Calculations on trigonal Cd$_2$SCl$_2$ (P$\bar{3}$m1) with HSE06+D3 yield a calculated energy band gap of 3.04 eV.